DFT results

| crystal | system | method | remark | result |
|---|---|---|---|---|
| transition-state structure for O diffusing into NiSi(010) (Ni/Si termination) | b < a < c, O at 1.7 atoms/nm², between the surface minimum and the lowest minimum down to 2.15 Å | rev-vdW-DF2 | a whole plane shifted sideways, so it may depend on the slab's size | height of O above the clean surface's top atoms -1.86 Å; distance from O to the nearest Si 1.71 Å; distance from O to the nearest Ni 1.95 Å; Bader charge of O -1.56 e |
| subsurface O interstitial in CoSi2(110) (Co/Si termination) | least tightly bound of 8 adsorbed O per cell (9.9 per nm²), incorporated at its most favorable site up to 2.15 Å into the slab, with the others kept on the surface | rev-vdW-DF2 | metastable, as a structure with a displaced host atom lies lower | height of O above the clean surface's top atoms -0.82 Å; distance from O to the nearest Si 1.66 Å; distance from O to the nearest Co 1.98 Å; distance from O to the nearest other O of the layer 2.61 Å; Bader charge of O -1.57 e |